Crystal & Functional & Remark & Result \\
\hline
one molecule of CO on a suspended single-layer h-BN nanosheet with a V_6 pore (one hexagon removed) whose 6 edge atoms are each decorated with one H & HSE06-D3(BJ) on r2SCAN+rVV10 geometries & r2SCAN+rVV10 missed its lab check on the few such cases measured; partly strain, at r2SCAN+rVV10's lattice constant & energy of the penetration transition state with respect to the free gas 1.45 eV; barrier to pass through the sheet from its deepest physisorption well 1.56 eV \\
one Ar atom on free-standing monolayer h-BN with a divacancy & HSE06-D3(BJ) on r2SCAN+rVV10 geometries & r2SCAN+rVV10 missed its lab check on the few such cases measured; bonds of the sheet break open; partly strain, at r2SCAN+rVV10's lattice constant & energy of the penetration transition state with respect to the free gas 2.73 eV; ΔE‡ for passage through the sheet from the physisorption well 2.82 eV \\
one Ar atom on free-standing graphene with a six-atom hole (one ring) whose 6 rim atoms each carry one H & HSE06-D3(BJ) on r2SCAN+rVV10 geometries & r2SCAN+rVV10 missed its lab check on the few such cases measured; partly strain, at r2SCAN+rVV10's lattice constant & energy of the penetration transition state with respect to the free gas 2.30 eV; ΔE‡ for passage through the sheet from the physisorption well 2.42 eV \\
one O2 molecule on free-standing nanoporous graphene (one C6 ring removed, 6 pore-edge C atoms replaced by O) & RPBE-D3(0) on r2SCAN+rVV10 geometries & r2SCAN+rVV10 missed its lab check on the few such cases measured; partly strain, at r2SCAN+rVV10's lattice constant & energy of the penetration transition state with respect to the free gas 0.129 eV; barrier to pass through the sheet from its deepest physisorption well 0.221 eV; overall permeation barrier measured from the well inside the opening 0.219 eV \\